First-principles data

[r2SCAN meta-GGA] ScHfZr2O (P4/mmm): volume-normalized absorption cross section of a small nanosphere in water (400–700 nm) = 16 μm²/μm³, volume-normalized absorption cross section of a small nanosphere in water (700–1350 nm) = 5.1 μm²/μm³
[r2SCAN meta-GGA] Sc4HfCo5 (P4/mmm, no. 123): volume-normalized absorption cross section of a small nanosphere in water (400–700 nm) = 11 μm²/μm³, volume-normalized absorption cross section of a small nanosphere in water (700–1350 nm) = 7.6 μm²/μm³
[r2SCAN meta-GGA] CaAu2Zn2Ga (P-3m1, no. 164): volume-normalized absorption cross section of a small nanosphere in water (400–700 nm) = 11 μm²/μm³, volume-normalized absorption cross section of a small nanosphere in water (700–1350 nm) = 4.8 μm²/μm³
[r2SCAN+rVV10] AgAuIn2Se4 (I-42m, no. 121): volume-normalized absorption cross section of a small nanosphere in water (400–700 nm) = 7.7 μm²/μm³, volume-normalized absorption cross section of a small nanosphere in water (700–1350 nm) = 3.3 μm²/μm³
[r2SCAN meta-GGA] CaLa2Sc (P4/mmm, no. 123): volume-normalized absorption cross section of a small nanosphere in water (400–700 nm) = 22 μm²/μm³, volume-normalized absorption cross section of a small nanosphere in water (700–1350 nm) = 5.5 μm²/μm³
[r2SCAN meta-GGA] Dy5S7 (C2/m, no. 12): volume-normalized absorption cross section of a small nanosphere in water (400–700 nm) = 2.6 μm²/μm³, volume-normalized absorption cross section of a small nanosphere in water (700–1350 nm) = 11 μm²/μm³
[r2SCAN meta-GGA] Sc4NiRh2Ga (R-3m, no. 166): volume-normalized absorption cross section of a small nanosphere in water (400–700 nm) = 20 μm²/μm³, volume-normalized absorption cross section of a small nanosphere in water (700–1350 nm) = 8.1 μm²/μm³
[r2SCAN meta-GGA] Ag2GaAl6 (Immm, no. 71): volume-normalized absorption cross section of a small nanosphere in water (400–700 nm) = 5.7 μm²/μm³, volume-normalized absorption cross section of a small nanosphere in water (700–1350 nm) = 1.4 μm²/μm³
[r2SCAN meta-GGA] Hf3S4 (Cmmm, no. 65): volume-normalized absorption cross section of a small nanosphere in water (400–700 nm) = 45 μm²/μm³, volume-normalized absorption cross section of a small nanosphere in water (700–1350 nm) = 4.5 μm²/μm³
[r2SCAN meta-GGA] SrPd4BiAs2 (P4/mmm, no. 123): volume-normalized absorption cross section of a small nanosphere in water (400–700 nm) = 23 μm²/μm³, volume-normalized absorption cross section of a small nanosphere in water (700–1350 nm) = 8.7 μm²/μm³
[r2SCAN meta-GGA] Mg2Rh2AgZn5 (P4/mbm, no. 127): volume-normalized absorption cross section of a small nanosphere in water (400–700 nm) = 20 μm²/μm³, volume-normalized absorption cross section of a small nanosphere in water (700–1350 nm) = 3.9 μm²/μm³
[r2SCAN meta-GGA] EuNi2As2 (I4/mmm): volume-normalized absorption cross section of a small nanosphere in water (400–700 nm) = 25 μm²/μm³, volume-normalized absorption cross section of a small nanosphere in water (700–1350 nm) = 7.0 μm²/μm³
[r2SCAN meta-GGA] HfTa2Ga (Cmcm, no. 63): volume-normalized absorption cross section of a small nanosphere in water (400–700 nm) = 17 μm²/μm³, volume-normalized absorption cross section of a small nanosphere in water (700–1350 nm) = 5.2 μm²/μm³
[r2SCAN meta-GGA] Au4GaSn (C2/m, no. 12): volume-normalized absorption cross section of a small nanosphere in water (400–700 nm) = 18 μm²/μm³, volume-normalized absorption cross section of a small nanosphere in water (700–1350 nm) = 3.0 μm²/μm³
[r2SCAN meta-GGA] PuGa2 (P6/mmm, no. 191): volume-normalized absorption cross section of a small nanosphere in water (400–700 nm) = 12 μm²/μm³, volume-normalized absorption cross section of a small nanosphere in water (700–1350 nm) = 5.2 μm²/μm³
[r2SCAN meta-GGA] Cr2NiIr2 (C2/m, no. 12): volume-normalized absorption cross section of a small nanosphere in water (400–700 nm) = 8.5 μm²/μm³, volume-normalized absorption cross section of a small nanosphere in water (700–1350 nm) = 2.3 μm²/μm³